Simulation summary

With r²SCAN, we obtain for RhPt3Cu2 [P4/mmm] a slope of ln(magnetic moment) vs. ln(volume) of 3.00 and an incompressibility K of 224 GPa.